When the aqueous cleavage of the Si-N bond of Si(OH)3-NHSiH3 (a cluster model of silicon nitride) by HF with H3O⁺ (3 further explicit waters, etchant at 1 mol/L, its parts already together, associative path) is calculated with ωB97M-V/SMD//B3LYP-D4 (remark: this method missed its lab check; ωB97M-V's Si-N barriers are far below those from measured etch rates), the ΔG‡(25 °C, largest rise from reactants or any earlier minimum) is 27.5 kJ/mol and the log10 k (Eyring, per bond, k in s⁻¹, 25 °C, 1 M preassociated etchant) is 8.0.

When the reaction Ge(GeH3)(OH)2-GeH3 + OH⁻ (Ge-Ge cleavage, aqueous, Ge cluster model) (3 further explicit waters, etchant at 1 mol/L, associative path) is calculated with r2SCAN-D4/SMD//B3LYP-D4 (remark: this method missed its lab check; ωB97M-V's barriers for Ge and SiGe are far above those from measured etch rates), the ΔG‡(25 °C, largest rise from reactants or any earlier minimum) is 56.6 kJ/mol and the log10 of the Eyring rate constant per bond (s⁻¹) at 25 °C and 1 M etchant is 2.9.

When the aqueous cleavage of the Ge-O bond of Ge(OH)3-OGeH3 (a cluster model of GeO2) by HF with H3O⁺ (3 further explicit waters, etchant at 1 mol/L, its parts already together, a second alternative to the lowest path found, associative path) is calculated with LC-ωPBE-D3(BJ)/SMD//B3LYP-D4 (remark: this method missed its lab check), the ΔG‡(25 °C, largest rise from reactants or any earlier minimum) is 45.3 kJ/mol.

When aqueous acidic Si–N hydrolysis in a silicon nitride cluster model (ring SiF2NH(SiH2NH)2, site SiF2-NH, acid H3O⁺) (3 further explicit waters, etchant at 1 mol/L, associative path) is calculated with ωB97M-V/SMD//B3LYP-D4 (remark: this method missed its lab check; ωB97M-V's Si-N barriers are far below those from measured etch rates), the ΔG‡(25 °C, largest rise from reactants or any earlier minimum) is 58.4 kJ/mol, the log10 of the Eyring rate constant per bond (s⁻¹) at 25 °C and 1 M etchant is 2.6 and the log_10 of the per-bond second-order Eyring rate constant (M⁻¹ s⁻¹) at 25 °C in the dilute limit is 2.6.

We ran DLPNO-CCSD(T)/CBS//B3LYP-D4 plus ωB97M-V/SMD solvation on the aqueous cleavage of the Ge-O bond of GeH2(SiH3)-OH (a cluster model of SiGe) by OH⁻ (3 further explicit waters, etchant at 1 mol/L, associative path) (remark: this method missed its lab check) and found that its ΔG‡(25 °C, largest rise from reactants or any earlier minimum) is 49.2 kJ/mol and its log10 of the Eyring rate constant per bond (s⁻¹) at 25 °C and 1 M etchant is 4.2.

We ran r2SCAN-D4/SMD//B3LYP-D4 on the aqueous cleavage of the Sn-N bond of Sn(OH)3-NHSn(OH)3 (a cluster model of the oxidised surface of a nitride of Sn) by HF2⁻ (3 further explicit waters, etchant at 1 mol/L, a path on which the metal first binds the new group) (remark: this method missed its lab check; the metal has fewer neighbors than in many solids, so may react far more easily than its film; the metal may hold too few waters; ωB97M-V's barriers on metals are below measured ones; forms with a further bridge, which can be much lower, were left out) and found that its ΔG‡(25 °C, largest rise from reactants or any earlier minimum) is 60.7 kJ/mol and its log10 of the Eyring rate constant per bond (s⁻¹) at 25 °C and 1 M etchant is 2.2.

When OH⁻ attack on a Ga(OH)2(H2O)-PH2 cluster representing GaP with Ga–P bond rupture in aqueous medium (4 further explicit waters, etchant at 1 mol/L, hydrolysis) is calculated with r2SCAN-D4/SMD//B3LYP-D4 (remark: this method missed its lab check; the vibrations don't confirm a saddle; the metal has fewer neighbors than in many solids, so may react far more easily than its film; the metal may hold too few waters; ωB97M-V's barriers on metals are below measured ones), the ΔG‡(25 °C, largest rise from reactants or any earlier minimum) is 90.9 kJ/mol and the log10 of the Eyring rate constant per bond (s⁻¹) at 25 °C and 1 M etchant is -3.1.

When the Si–N bond-breaking reaction between HF2⁻ and a cluster mimicking silicon nitride (Si(NH2)2F-NHSiH3) under aqueous conditions (1 further explicit water, etchant at 1 mol/L, an alternative to the lowest path found, associative path) is calculated with PBE0-D3(BJ)/SMD//B3LYP-D4 (remark: this method missed its lab check; with so few waters the separated reactants lie too high, so the etchant seems too reactive; ωB97M-V's Si-N barriers are far below those from measured etch rates), the ΔG‡(25 °C, largest rise from reactants or any earlier minimum) is 50.0 kJ/mol.

We ran r2SCAN-D4/SMD//B3LYP-D4 on the aqueous oxidation of the Si-Si bond of Si(SiH3)(PH2)(OH)-SiH3 (a cluster model of silicon with phosphorus) by peracetic acid (3 further explicit waters, etchant at 1 mol/L, multistep oxidation) (remark: this method missed its lab check) and found that its ΔG‡(25 °C, largest rise from reactants or any earlier minimum) is 67.2 kJ/mol and its log10 of the Eyring rate constant per bond (s⁻¹) at 25 °C and 1 M etchant is 1.0.

When aqueous Ge-Si scission with HF as the etching species (Ge(SiH3)2(OH)-SiH3 cluster for SiGe) (3 further explicit waters, etchant at 1 mol/L, direct path with no adduct) is calculated with ωB97M-V/SMD//B3LYP-D4 (remark: this method missed its lab check; ωB97M-V's barriers for Ge and SiGe are far above those from measured etch rates), the ΔG‡(25 °C, largest rise from reactants or any earlier minimum) is 157.8 kJ/mol, the log10 of the Eyring rate constant per bond (s⁻¹) at 25 °C and 1 M etchant is -14.8 and the log_10 of the per-bond second-order Eyring rate constant (M⁻¹ s⁻¹) at 25 °C in the dilute limit is -14.8.

We ran ωB97M-V/C-PCM//B3LYP-D4 on the breaking of the Ga-O bond in a cluster model of Ga2O3, Ga(OH)F(H2O)-OGa(OH)2(H2O), by aqueous H2O2 along a pathway that preserves the latter's O-O bond (3 further explicit waters, etchant at 1 mol/L, an alternative to the lowest path found, a path on which the metal first binds the new group) (remark: this method missed its lab check; the metal has fewer neighbors than in many solids, so may react far more easily than its film; the metal may hold too few waters; ωB97M-V's barriers on metals are below measured ones; forms with a further bridge, which can be much lower, were left out) and found that its ΔG‡(25 °C, largest rise from reactants or any earlier minimum) is 48.9 kJ/mol.

We ran ωB97M-V/C-PCM//B3LYP-D4 on the solution-phase oxidation by HO2⁻ of the Ge–Si linkage in GeH2(SiH3)–SiH3 (a cluster mimicking SiGe, with water as solvent) (6 further explicit waters, etchant at 1 mol/L, multistep oxidation) (remark: this method missed its lab check; ωB97M-V's barriers for Ge and SiGe are far above those from measured etch rates) and found that its ΔG‡(25 °C, largest rise from reactants or any earlier minimum) is 46.5 kJ/mol and its log10 of the Eyring rate constant per bond (s⁻¹) at 25 °C and 1 M etchant is 4.7.

When In-N cleavage by HF(aq) in a model of InN in alkali (cluster: [In(OH)3-NH2]⁻) (3 further explicit waters, etchant at 1 mol/L, a path on which the metal first binds the new group) is calculated with ωB97M-V/C-PCM//B3LYP-D4 (remark: this method missed its lab check; the metal has fewer neighbors than in many solids, so may react far more easily than its film; the metal may hold too few waters; ωB97M-V's barriers on metals are below measured ones), the ΔG‡(25 °C, largest rise from reactants or any earlier minimum) is 40.1 kJ/mol and the log10 of the Eyring rate constant per bond (s⁻¹) at 25 °C and 1 M etchant is 5.8.

We ran ωB97M-V/SMD//B3LYP-D4 on aqueous Ga-N scission with HBr as the etching species (Ga(OH)2(H2O)-NH2 cluster for GaN) (3 further explicit waters, etchant at 1 mol/L, its parts already together, a path on which the metal first binds the new group) (remark: this method missed its lab check; the metal has fewer neighbors than in many solids, so may react far more easily than its film; the metal may hold too few waters; ωB97M-V's barriers on metals are below measured ones) and found that its ΔG‡(25 °C, largest rise from reactants or any earlier minimum) is 39.6 kJ/mol and its log10 k (Eyring, per bond, k in s⁻¹, 25 °C, 1 M preassociated etchant) is 5.8.

We ran PBE0-D3(BJ)/SMD//B3LYP-D4 on aqueous Si-O scission with H3PO4 as the etching species (Si(OSiH3)2F-OSiH3 cluster for SiO2) (3 further explicit waters, etchant at 1 mol/L, an alternative to the lowest path found, associative path) (remark: this method missed its lab check) and found that its ΔG‡(25 °C, largest rise from reactants or any earlier minimum) is 58.9 kJ/mol.

When the aqueous cleavage of the Ge-O bond of GeH(GeH3)2-OH (a cluster model of germanium) by F⁻ (3 further explicit waters, etchant at 1 mol/L, an alternative to the lowest path found, associative path) is calculated with LC-ωPBE-D3(BJ)/SMD//B3LYP-D4 (remark: this method missed its lab check; rough, as a constrained structure stands in for a saddle), the ΔG‡(25 °C, largest rise from reactants or any earlier minimum) is 91.7 kJ/mol.